Calculated properties

La2Rh3Cd (#166) | GGA-PBEsol | DOS near E_F (about ±0.2 eV) 0.624 states/eV per atom | arithmetic mean of the Voigt and Reuss shear moduli 36.13 GPa | modulus of elasticity (Hill average) 98.61 GPa | stiffness matrix element C11 173.9 GPa | stiffness matrix element C12 67.21 GPa | stiffness matrix element C13 105.7 GPa
Ni4BGe (P4/mmm), on the lattice of Ni4BSi | r²SCAN | DOS near E_F (about ±0.2 eV) 0.304 states/eV per atom
CuAl6 (I4/mmm), -2.25% biaxial strain in the (001) plane, other dimensions held | GGA-PBEsol | DOS near E_F (about ±0.2 eV) 0.356 states/eV per atom | E_strain 10.81 meV/atom | half-trace of the in-plane stress tensor (compression negative) -5.276 GPa
rock-salt HgSe, started as rocksalt | OFR2 | DOS near E_F (about ±0.2 eV) 0.527 states/eV per atom | average electron speed at the Fermi level 6.191 10⁵ m/s
YPt3B2 (#191) | HSE | DOS near E_F (about ±0.2 eV) 0.413 states/eV per atom
La4Te3 (#166) | r²SCAN | DOS near E_F (about ±0.2 eV) 0.934 states/eV per atom
W2Co3Cu (#166) | GGA-PBEsol | DOS near E_F (about ±0.2 eV) 1.304 states/eV per atom | spin polarisation near the Fermi level -12.57 % | arithmetic mean of the Voigt and Reuss shear moduli 142.4 GPa | modulus of elasticity (Hill average) 367.9 GPa | stiffness matrix element C11 508.6 GPa | stiffness matrix element C12 201.5 GPa
Ir3Ni2Cu (#156) | LDA | DOS near E_F (about ±0.2 eV) 1.355 states/eV per atom
Mn4NiC2As (#187), +1.6% biaxial strain in the (11-20) plane, other dimensions held | mBEEF | DOS near E_F (about ±0.2 eV) 0.576 states/eV per atom | spin polarisation near the Fermi level -41.82 % | largest local magnetic moment (spin contribution) 2.718 Bohr magnetons
Rh3Co4Ni (#6) | BEEF-vdW | DOS near E_F (about ±0.2 eV) 1.322 states/eV per atom | spin polarisation near the Fermi level -27.29 % | largest local magnetic moment (spin contribution) 1.852 Bohr magnetons
WMoCo2 (#123) | GGA-PBEsol | DOS near E_F (about ±0.2 eV) 0.662 states/eV per atom | average electron speed at the Fermi level 4.721 10⁵ m/s | arithmetic mean of the Voigt and Reuss shear moduli 136.9 GPa | modulus of elasticity (Hill average) 355.6 GPa | stiffness matrix element C11 578.7 GPa | stiffness matrix element C12 124.6 GPa
LuCu4 (I4/m), on the lattice of LuAg4 | r²SCAN | DOS near E_F (about ±0.2 eV) 0.333 states/eV per atom | stiffness matrix element C11 9.80 GPa | stiffness matrix element C12 16.12 GPa | stiffness matrix element C13 17.39 GPa | stiffness matrix element C33 2.72 GPa | stiffness matrix element C44 22.63 GPa
Co2Al3 (#164) | WC | DOS near E_F (about ±0.2 eV) 0.778 states/eV per atom
MnPt2Sn (#225) | GGA-PBEsol | DOS near E_F (about ±0.2 eV) 0.519 states/eV per atom | average electron speed at the Fermi level 6.458 10⁵ m/s | spin polarisation near the Fermi level -23.73 % | largest local magnetic moment (spin contribution) 3.771 Bohr magnetons
Fe2MnPd (#225), at 10 GPa | GGA-PBEsol (remark: doubtful) | DOS near E_F (about ±0.2 eV) 1.643 states/eV per atom | spin polarisation near the Fermi level -13.53 %
MoRhNi2 (#123) | HSE | DOS near E_F (about ±0.2 eV) 0.464 states/eV per atom | spin polarisation near the Fermi level 65.87 % | largest local magnetic moment (spin contribution) 0.822 Bohr magnetons
Nb3CrAl2C2 (P3m1) | rSCAN | DOS near E_F (about ±0.2 eV) 0.400 states/eV per atom
Mg2Fe2Ge2N (C2/m), +1.5% biaxial strain in the (010) plane, other dimensions held | GGA-PBEsol | DOS near E_F (about ±0.2 eV) 0.501 states/eV per atom
Cs2MoBr5I (I4mm), -1.5% biaxial strain in the (001) plane | r²SCAN | DOS near E_F (about ±0.2 eV) 0.648 states/eV per atom | spin polarisation near the Fermi level 100 % | largest local magnetic moment (spin contribution) 1.798 Bohr magnetons
MnPtSi2 (#4), spins ferromagnetic | vdW-DF-cx | DOS near E_F (about ±0.2 eV) 0.318 states/eV per atom | spin polarisation near the Fermi level -36.89 % | largest local magnetic moment (spin contribution) 1.109 Bohr magnetons
SrZrSb (#139), +3.6% biaxial strain in the (001) plane, other dimensions held | GGA-PBEsol | DOS near E_F (about ±0.2 eV) 1.015 states/eV per atom | E_strain 26.20 meV/atom | half-trace of the in-plane stress tensor (compression negative) 3.778 GPa
La2Ni2SnSiAs2 (#99) | r2SCAN-L | DOS near E_F (about ±0.2 eV) 0.600 states/eV per atom
GdMnSi (#129), +1% biaxial strain in the (100) plane | r²SCAN | DOS near E_F (about ±0.2 eV) 0.606 states/eV per atom | spin polarisation near the Fermi level -31.36 % | largest local magnetic moment (spin contribution) 6.928 Bohr magnetons
SrIrRu (Imma) | AM05 | DOS near E_F (about ±0.2 eV) 1.379 states/eV per atom
Ti2CuAl (#47), at 12 GPa | r²SCAN | DOS near E_F (about ±0.2 eV) 0.724 states/eV per atom
NiAgCuAl (#47), +3% biaxial strain in the (001) plane, other dimensions held | mBEEF | DOS near E_F (about ±0.2 eV) 0.424 states/eV per atom | average electron speed at the Fermi level 5.989 10⁵ m/s | E_strain 22.05 meV/atom | half-trace of the in-plane stress tensor (compression negative) 8.597 GPa
white tin (Sn), +2.4% uniaxial strain along [001], other dimensions held | PBEsol+D3 | DOS near E_F (about ±0.2 eV) 0.496 states/eV per atom | average electron speed at the Fermi level 12.11 10⁵ m/s
TaCo3 (P63/mmc) | SG4 | DOS near E_F (about ±0.2 eV) 0.936 states/eV per atom
GaNbCN (#187), on the lattice of ScNbCN | r²SCAN | DOS near E_F (about ±0.2 eV) 0.542 states/eV per atom
NbCu2 (#71) | HSE | DOS near E_F (about ±0.2 eV) 0.298 states/eV per atom | average electron speed at the Fermi level 5.297 10⁵ m/s
Sc6O (#162) | HSE | DOS near E_F (about ±0.2 eV) 0.972 states/eV per atom
FeCoNi3 (#160) | r²SCAN | DOS near E_F (about ±0.2 eV) 0.889 states/eV per atom | spin polarisation near the Fermi level -69.73 % | largest local magnetic moment (spin contribution) 2.843 Bohr magnetons